formula	symmetry	functional	result
hexagonal LaMg₂MnP₃	P6₃/mmc, #194	r²SCAN+rVV10	E_form -0.97 eV per atom
monoclinic Rb₃SiTe₃	C2/m, #12	r²SCAN	shear modulus μ 9 GPa; Young's modulus 22 GPa
monoclinic GaInO₅Sn	P2/m, #10	r²SCAN	atomic volume 12.8 A^3/atom
FeMoO3	P-31c	r²SCAN+U, by a search for non-collinear orders	net moment μ_net with unconstrained spin directions 0.00 μB per formula unit